Task: estimate the r2SCAN meta-GGA result for AuCu3-type TmIn3.
Answer: reflectance at a wavelength of 450 nm 71 %, reflectance at a wavelength of 550 nm 75 %, reflectance at a wavelength of 633 nm 71 % and reflectance at a wavelength of 650 nm 70 %

Q: What does r2SCAN meta-GGA give for Zr2NiAu3Al2 (P3m1)?
A: The reflectance at a wavelength of 450 nm is 51 %, the reflectance at a wavelength of 550 nm is 49 %, the reflectance at a wavelength of 633 nm is 46 % and the reflectance at a wavelength of 650 nm is 46 %.

Task: estimate the r2SCAN meta-GGA result for Sr2Pt6AlP (R-3m, No. 166).
Answer: reflectance at a wavelength of 450 nm 48 %, reflectance at a wavelength of 550 nm 51 %, reflectance at a wavelength of 633 nm 51 % and reflectance at a wavelength of 650 nm 51 %

Q: What does r2SCAN meta-GGA give for La2PtZn5 (Cmcm, No. 63)?
A: The reflectance at a wavelength of 450 nm is 52 %, the reflectance at a wavelength of 550 nm is 61 %, the reflectance at a wavelength of 633 nm is 65 % and the reflectance at a wavelength of 650 nm is 66 %.

Task: estimate the r2SCAN meta-GGA result for Pd4Ge3Si (Pm, No. 6).
Answer: reflectance at a wavelength of 450 nm 54 %, reflectance at a wavelength of 550 nm 54 %, reflectance at a wavelength of 633 nm 53 % and reflectance at a wavelength of 650 nm 53 %

Task: estimate the r2SCAN meta-GGA result for Ca3AgSn (Cmcm, No. 63).
Answer: reflectance at a wavelength of 450 nm 45 %, reflectance at a wavelength of 550 nm 55 %, reflectance at a wavelength of 633 nm 63 % and reflectance at a wavelength of 650 nm 63 %

Task: estimate the r2SCAN meta-GGA result for Sc3NiRu2 (Cmmm, No. 65).
Answer: reflectance at a wavelength of 450 nm 38 %, reflectance at a wavelength of 550 nm 43 %, reflectance at a wavelength of 633 nm 43 % and reflectance at a wavelength of 650 nm 44 %

Task: estimate the r2SCAN meta-GGA result for Ba8Pd3Au2 (Cmmm).
Answer: reflectance at a wavelength of 450 nm 28 %, reflectance at a wavelength of 550 nm 39 %, reflectance at a wavelength of 633 nm 43 % and reflectance at a wavelength of 650 nm 45 %

Q: What does r2SCAN meta-GGA give for VW4Mo (C2/m)?
A: The reflectance at a wavelength of 450 nm is 54 %, the reflectance at a wavelength of 550 nm is 55 %, the reflectance at a wavelength of 633 nm is 59 % and the reflectance at a wavelength of 650 nm is 59 %.

Q: What does r2SCAN meta-GGA give for CuInGa (Pmmm, No. 47)?
A: The reflectance at a wavelength of 450 nm is 74 %, the reflectance at a wavelength of 550 nm is 75 %, the reflectance at a wavelength of 633 nm is 74 % and the reflectance at a wavelength of 650 nm is 73 %.

Task: estimate the r2SCAN meta-GGA result for BaSr3Mg8 (P3m1, No. 156).
Answer: reflectance at a wavelength of 450 nm 61 %, reflectance at a wavelength of 550 nm 62 %, reflectance at a wavelength of 633 nm 77 % and reflectance at a wavelength of 650 nm 78 %

Q: What does r2SCAN meta-GGA give for SrMgPt2Ga2 (P-3m1, No. 164)?
A: The reflectance at a wavelength of 450 nm is 43 %, the reflectance at a wavelength of 550 nm is 66 %, the reflectance at a wavelength of 633 nm is 58 % and the reflectance at a wavelength of 650 nm is 59 %.